o-hafnium oxide in Pca21, +3% shear strain between [100] and [010]
functional: LAK
orientationally averaged effective hole mass (harmonic average): 2.071 m_e

AlGaInN3 in P3m1, +2.25% biaxial strain in the (0001) plane, other dimensions held
functional: r2SCAN meta-GGA
orientationally averaged effective hole mass (harmonic average): 0.561 m_e

α-iron(III) fluoride
functional: DFT (PBE)
remark: not the ground state; doubtful: the gap is so narrow that the bands may be inverted
orientationally averaged effective hole mass (harmonic average): 1.363 m_e

Sn3S4Se2 in P3m1
functional: LAK
orientationally averaged effective hole mass (harmonic average): 0.758 m_e

AlGa2PAs2 in I-4m2, -1.2% biaxial strain in the (100) plane
functional: r2SCAN+D3(BJ)
orientationally averaged effective hole mass (harmonic average): 0.236 m_e
total energy per atom referenced to zero strain: 3.586 meV atom⁻¹
average in-plane stress (tensile positive): -2.178 GPa

MgSiAs2 (magnesium silicon arsenide) in Pna21, on the lattice of MgSiP2
functional: DFT (PBE)
orientationally averaged effective hole mass (harmonic average): 0.358 m_e

Pb2SSe, sheet
functional: vdW-DF-cx
remark: doubtful
orientationally averaged effective hole mass (harmonic average): 0.169 m_e

Ti2SrSnO6 in P4/mmm
functional: DFT (PBEsol)
orientationally averaged effective hole mass (harmonic average): 0.441 m_e

BiLaNaI in P4/mmm
functional: r2SCAN meta-GGA
remark: doubtful: the gap is so narrow that the bands may be inverted
orientationally averaged effective hole mass (harmonic average): 0.131 m_e

SnGePCl, sheet
functional: rev-vdW-DF2
remark: doubtful
orientationally averaged effective hole mass (harmonic average): 0.571 m_e

Sn6SrN8 in Imm2
functional: GLLB-SC
remark: doubtful
orientationally averaged effective hole mass (harmonic average): 2.816 m_e

SrGeTi2O6 in P4mm
functional: DFT (PBEsol)
orientationally averaged effective hole mass (harmonic average): 0.633 m_e